Simulation summary

GGA-PBE run on NiRuAl2 [Fm-3m] (remark: doubtful: it includes the strain energy of another functional's geometry) finished: ΔH_mix relative to RuAl (Pm-3m) and NiAl (Pm-3m) = -28.71 meV/atom